Simulation summary

Nb₅W (space group C2/m) | HSE | lowest optical phonon frequency at Γ (imaginary shown as negative): 107.1 cm^-1